formula & space group & system & functional & remark & result \\
\hline
acetic acid adsorbed on GaN(0001), with three Cl for every four top Ga atoms & - & coverage 0.95 per nm², intact & rev-vdW-DF2//r2SCAN+rVV10 & not checked against measurements; the slab has an unscreened polarization field; a bond of the surface opens & E$_{ads}$ (negative for stable adsorption) -0.46 eV \\
clean β-Si$_3$N$_4$(10$\bar{1}$0) surface & - & Cl atom (in ClH2Si; bonded to Si) of reacted SiH2Cl2 (split into ClH2Si (on N) and Cl (on Si)), adsorbate coverage of 0.76 per nm² & r2SCAN+rVV10 & other products may be lower & length of the Cl–Si bond 2.07 Å; height h above the top non-H atom of the adsorbate-free slab 2.6 Å \\
tetragonal Hf$_{0.5}$Zr$_{0.5}$O$_2$ (P42/nmc) doped with nitrogen on 3.12% of the anion sites, charge-balanced by oxygen vacancies on 1.56% of the O sites & - & coherent with the (001) plane of the polar phase at -2% biaxial strain, in its own most stable orientation, one SQS supercell (Hf$_{16}$Zr$_{16}$O$_{61}$N$_2$) & DFT (r2SCAN) & not checked against measurements; the tetragonal cell has distorted in this method & shortest pseudocubic lattice parameter 4.952 Å; pseudocubic lattice parameter b$_{pc}$, with a$_{pc}$ ≤ b$_{pc}$ ≤ c$_{pc}$ 5.152 Å; largest of the three pseudocubic cell lengths 5.157 Å \\
zinc-blende CdTe & F-43m & Ru on Cd's site, net spin 1 μB at charge +1 and 2 μB at charge 0, in a metastable form at charge 0 & hybrid DFT (HSE06) & from an extrapolated curve; such barriers missed their lab check, and real ones can be far lower & classical electron capture barrier at charge +1 from the configuration coordinate diagram 0.44 eV; classical hole capture barrier at charge 0 from the configuration coordinate diagram 0.10 eV \\
N on Si's site near the interface of SiO2 on Si(001) (model 3) & - & 0.8 Å from interface 1 on the amorphous SiO$_2$ side & TASK & one site in one model; includes a wider rearrangement of the stack; its rebonding leaves an atom further out short of a bond; the same calculation in HSE06 missed its lab check & trap energy E$_T$ − E$_V$ for the +1/0 transition, referenced to the Si valence band 0.14 eV; trap energy E$_T$ − E$_V$ for the 0/-1 transition, referenced to the Si valence band 0.73 eV \\
heavily doped GaSb (F-43m) with 3.12% substitution of Ga by Si ([Si] = 5.5×10²⁰ cm⁻³) & - & periodic dopants (q = 0), undoped r2SCAN+rVV10 cell & DFT (r2SCAN) & not checked against measurements; rough, as the carriers share unlike valleys & computed band gap change due to dopant-induced lattice strain alone -0.023 eV \\
V_O with 2 added H near the m-HfO$_2$(001)/a-SiO$_2$ interface & - & m-HfO$_2$ side of interface 1, defect-interface separation 0.7 Å & TASK & one site in one model; the same calculation in HSE06 missed its lab check & +2/0 transition energy with respect to the valence-band top of monoclinic HfO$_2$ 3.14 eV; 0/-1 transition energy with respect to the valence-band top of monoclinic HfO$_2$ 4.78 eV; -1/-2 transition energy with respect to the valence-band top of monoclinic HfO$_2$ 5.16 eV \\
Zn-substituted InAlP$_2$ (P-4m2, 6.25% of Al atoms replaced, dopant density 6.8×10²⁰ cm⁻³) & - & non-SOC calculation, ordered alloy host at its undoped r2SCAN lattice constants, periodic neutral impurity array & HSE06 on r2SCAN geometries & this method missed its lab check & optical effective mass of the undoped host at the same hole concentration in the rigid-band approximation 0.637 m_0; bare plasma frequency ω$_p$ of the pristine host under rigid-band p-type doping to the same carrier density 1.21 eV \\